First-principles data

stannite-type CdCu2SiTe4 by r²SCAN => direction-averaged hole mass mh (harmonic mean) 0.195 mₑ, VRH shear modulus G 24.09 GPa, isotropic Young's modulus in the Voigt–Reuss–Hill (VRH) scheme 63.34 GPa, stiffness matrix element C11 80.23 GPa, stiffness matrix element C12 48.91 GPa
AlGaIn2P4 in R3m, -0.8% biaxial strain in the (0001) plane by LDA => direction-averaged hole mass mh (harmonic mean) 0.207 mₑ
C10H6Se2 in P-1 by r2SCAN+D3(BJ) => direction-averaged hole mass mh (harmonic mean) 2.099 mₑ
Ac2O3 (actinium(III) oxide) in P-3m1, -1% biaxial strain in the (0001) plane by GGA-PBEsol => direction-averaged hole mass mh (harmonic mean) 1.171 mₑ, elastic strain energy 2.547 meV per atom, average in-plane normal stress (+ tensile, − compressive) -2.228 GPa
Ga3In2P4Sb in Cm, -2.4% uniaxial strain along [010] by GGA-PBEsol => direction-averaged hole mass mh (harmonic mean) 0.118 mₑ, elastic strain energy 4.594 meV per atom, axial stress under uniaxial loading (tensile positive) -2.570 GPa
CaGaAlSe3Te in P1 by N12 => direction-averaged hole mass mh (harmonic mean) 0.774 mₑ
AgAlSc4Se8 in P-42m by GGA-PBEsol => direction-averaged hole mass mh (harmonic mean) 0.981 mₑ
BaBiO6P in P312 by r²SCAN (remark: doubtful) => direction-averaged hole mass mh (harmonic mean) 4.921 mₑ